DFT results

SrPdCd4 (Cmcm), (112) surface by r²SCAN -> E_surf 0.66 J/m^2
L12 MgAg3 (Pm-3m), (110) surface by r²SCAN -> E_surf 1.09 J/m^2
Ta5Nb5Mo2 (C2/m), (40-1) facet by r²SCAN -> E_surf 2.63 J/m^2
Mo3N2 (R-3m), (10-17) surface by r2SCAN+rVV10 -> E_surf 3.08 J/m^2
Sm2Zr2O7 (Fd-3m), (111) facet by r²SCAN -> E_surf 1.08 J/m^2
Ag2SnSe3 (Cc), (11-1) facet by r2SCAN+rVV10 -> E_surf 0.45 J/m^2
Bi3SbTe6 (P21/m), (20-3) surface by r²SCAN -> E_surf 0.13 J/m^2
V3GaN (Cmcm), (001) facet by PBEsol -> E_surf 2.42 J/m^2
Tl2MgSnS4 (I-42m), (110) facet by r²SCAN (remark: may be polar) -> E_surf 0.62 J/m^2
YCoGe (P4/nmm), (001) facet, no spin by r²SCAN -> E_surf 0.70 J/m^2
Nb4AlC3 (P63/mmc), (0001) surface by r²SCAN -> E_surf 2.34 J/m^2
orthorhombic Zr3N4, (100) facet by r²SCAN -> E_surf 1.59 J/m^2
HfPtGe (Pnma), (112) facet by PBEsol -> E_surf 1.84 J/m^2
BaAg2Ge2 (I4/mmm), (112) facet by r²SCAN -> E_surf 0.68 J/m^2
Ag16RhSn7Te8S16 (P1), (100) surface by r2SCAN+rVV10 -> E_surf 0.41 J/m^2
boron subarsenide (B6As), (20-25) facet by r2SCAN+rVV10 -> E_surf 3.16 J/m^2
ScTi3N4 (Cmmm), (010) facet by r²SCAN -> E_surf 1.45 J/m^2
Ba2PtSb2 (C2/m), (112) facet by PBEsol -> E_surf 0.52 J/m^2
GdHfRh2 (Fm-3m), (211) facet by r²SCAN (remark: perhaps lowered by a distortion) -> E_surf 1.27 J/m^2
Ga2Hf5N3 (R-3m), (10-11) facet by r²SCAN -> E_surf 1.93 J/m^2
Cs2HgF4 (I4/mmm), (100) facet by r2SCAN+rVV10 -> E_surf 0.36 J/m^2
ε-Cu15Si4, (100) facet by r²SCAN -> E_surf 1.62 J/m^2
NaCaPt2Ge (Cc), (11-1) facet by r²SCAN -> E_surf 0.90 J/m^2
Ag2MgSiSe4 (I-42m), (101) facet by r2SCAN+rVV10 (remark: perhaps lowered by a distortion) -> E_surf 0.47 J/m^2